We ran HSE06 (relaxed in HSE06) on low-density a-InGaZnO4 (4.75 g/cm³) with interstitial H (averaged across sites) (remark: a learned potential made the glass; not checked against measurements; the RPA puts such levels lower in energy) and found that its (+1/-1) transition level below the conduction band minimum (only hydride configurations counted for charge -1) is -0.54 eV.